{"compound": "lanthanum heptatantalate", "space_group": "P1", "method": "HSE06", "theoretical direct gap E_g^dir [eV]": 4.64, "mass per unit volume [g/cm^3]": 7.80, "decomposition energy ΔE_d (compound minus competing phases) [meV per atom]": 26}
{"compound": "Hg₅CdS₆", "space_group": "P31m", "method": "HSE06", "theoretical direct gap E_g^dir [eV]": 0.71, "mass per unit volume [g/cm^3]": 6.99, "decomposition energy ΔE_d (compound minus competing phases) [meV per atom]": 1}
{"compound": "CsMgH₃", "space_group": "P6₃/mmc", "method": "HSE06", "theoretical direct gap E_g^dir [eV]": 4.33}
{"compound": "ZnGe₇As₂", "space_group": "I-4m2", "method": "HSE06", "theoretical direct gap E_g^dir [eV]": 0.16}
{"compound": "LuAuO₂", "space_group": "R-3m", "method": "r²SCAN", "theoretical direct gap E_g^dir [eV]": 2.92}
{"compound": "Tl₂PbZrSe₄", "space_group": "I-42m", "method": "HSE06", "theoretical direct gap E_g^dir [eV]": 2.23}
{"compound": "CdZnGa₃As₃S₂", "space_group": "Cm", "method": "HSEsol", "theoretical direct gap E_g^dir [eV]": 1.51, "mass per unit volume [g/cm^3]": 5.08, "decomposition energy ΔE_d (compound minus competing phases) [meV per atom]": 25}
{"compound": "TeSeO₄", "space_group": "P4₂/m", "method": "HSE06", "theoretical direct gap E_g^dir [eV]": 4.87, "theoretical electronic band gap E_g with SOC included [eV]": 4.77}